Sb in place of As at the interface of Al0.25Ga0.75As on GaAs(001) (1.56×10¹⁴ per cm²) was studied in HSE, where its segregation energy (from the interior of GaAs) equals 0.00 eV, its segregation energy (from the interior of Al0.25Ga0.75As) equals -0.07 eV, its partition energy (inside Al0.25Ga0.75As less inside GaAs) equals 0.07 eV and its shift of the band offsets (Al0.25Ga0.75As less GaAs) equals 0.00 eV.
Within r²SCAN, Sc in place of Ti at the interface of C54-TiSi2(311) on Si(111) (0.43×10¹⁴ per cm²) (remark: the contact is strongly strained; an idealized interface; this method failed its lab check) is found to have a segregation energy (from the interior of C54-TiSi2) of -0.62 eV.